crystal	symmetry	system	theory	remark	result
the reactant complex of the gas-phase protolysis MoO2(NH2)Cl + NH3 → MoO2(NH2)2 + HCl	-	singlet	ωB97X-D3(BJ)	-	interatomic distance R(Mo-Cl) for the bond cleaved during the reaction 2.35 angstrom; MBO of the Mo–Cl bond that breaks in the reaction 0.88; interatomic distance R(H-N) for the bond cleaved during the reaction 1.01 angstrom; MBO of the H–N bond that breaks in the reaction 0.97; r_Mo–N (bond formed during the reaction) 2.35 angstrom; Mo–N Mayer BO (bond made in the reaction) 0.37
clean GaN(10-10)	-	ordered monolayer of the phosphonic acid C11H25O3P (R-PO(OH)2 → RPO3H* + H*, R = undecyl, H* on a surface anion), 3.04 molecules per nm², 1 per cell	optB88-vdW on rev-vdW-DF2 geometries	not checked against measurements; protons moved, so the layer isn't quite the equation's product	average reaction energy per adsorbate (uncoated surface and gas as reference, negative = favourable) -6.45 eV
S-covered W(110) at a coverage of 10.6 S atoms/nm², starting from the clean surface	-	0.85 nm² cell	rev-vdW-DF2//r2SCAN+rVV10	r2SCAN+rVV10 missed its lab check on level shifts	E_vac − EF 5.11 eV; modification-induced work function change, ΔΦ 0.11 eV
silica	P3_121	(01-12) slab, α-quartz structure, 16.0 Å slab, relaxed in the 1×1 cell, cut between atomic planes 0.23 Å apart, with O outermost on one side and Si on the other, on the side cut with Si outermost, for the O atom 0.14 Å below the outermost atom	r2SCAN	a lower magnetic state may have been missed; may depend on the slab's thickness; the slab may have begun to change phase, so it may depend on the thickness; the clean faces are a reconstruction, which may need heat to form; the indices depend on the axes' setting, which may be turned 180° about c from the usual one	out-of-plane displacement Δz from the bulk site (positive outward) -0.06 angstrom; magnitude of the lateral shift from the unrelaxed bulk position 0.73 angstrom; Bader charge -1.60 e; shortest oxygen-silicon distance 1.687 angstrom
gaseous Ir(hfac)(C2H4)2	-	name: bis(ethylene)(hexafluoroacetylacetonato)iridium	G0W0@ωB97X-D3(BJ)//ωB97X-D3(BJ)	not checked against measurements	BE of occupied level 37 (levels counted from the highest, degeneracies grouped) 25.8 eV; BE of occupied level 38 (levels counted from the highest, degeneracies grouped) 32.9 eV; BE of occupied level 39 (levels counted from the highest, degeneracies grouped) 38.4 eV
gas-phase DEA channel BBr3(thf) + e⁻ → Br⁻ + BBr2(thf)	-	thf: tetrahydrofuran	CCSD(T)//ωB97X-D3(BJ)	not checked against measurements	0 K thermochemical threshold energy 0.87 eV
the reaction Ir(acac)(CO)2(g) + 1/2 CH3OH(g) → Ir(s) + Hacac(g) + 1/2 HCHO(g) + 2 CO(g)	-	Hacac: acetylacetone (enol), acac: acetylacetonate	CCSD(T) with measured sublimation enthalpies	-	298 K reaction enthalpy 1.27 eV
4H-silicon carbide	-	defect pair of Sc at the Si position and a C self-interstitial, on the quasi-cubic site of Si, net spin 0 μB at charge -1 and 1 μB at charge -2	HISS	this method missed its lab check	(-/2-) charge transition level above the VBM 3.07 eV; (-/2-) charge transition level below the CBM 0.61 eV
amorphous GeSe	-	one N2 molecule, at one cell's bottleneck, in a ring of 11 Ge and 5 Se atoms, centred 1.8 Å from the nearest atom of the undisturbed glass, closest contact N to Se 2.88 Å	transition-state theory on r2SCAN+rVV10	not checked against measurements; a learned potential made the glass; the top is approximate, as no saddle converged; uncertain by an order of magnitude or more; a real film may be far more permeable	log10 of that cell's dilute-gas permeability in mol/(m s Pa) at 25 °C -38.3; log10 of that cell's dilute-gas permeability in mol/(m s Pa) at 200 °C -29.6; log10 of that cell's dilute-gas permeability in mol/(m s Pa) at 400 °C -25.1
O2 adsorbed on a bare TiC(100) slab	-	coverage 0.82 per nm², intact	RPBE	the same calculation in r2SCAN+rVV10 missed its lab check; at best metastable, as a reacted form is lower in r2SCAN+rVV10	Ead (negative values indicate attraction to the surface) -0.21 eV
HNMe2 adsorbed on β-Si3N4(10-10) with 4.5 NH2 and 4.5 NH per nm²	-	coverage 0.76 per nm², intact	rev-vdW-DF2//r2SCAN+rVV10	not checked against measurements	Ead (negative values indicate attraction to the surface) -0.56 eV
non-crystalline In–Ga–Zn oxide with [In]:[Ga]:[Zn] = 2:3:1	-	O atom (bonded to 1 In and 2 Ga at 1.80 to 2.19 Å), defect-free, quenched sample 4	r2SCAN	such values missed their lab check; a learned potential made the glass	electric quadrupole coupling constant C_Q of the O-17 nucleus 5.59 MHz; electric field gradient asymmetry parameter 0.32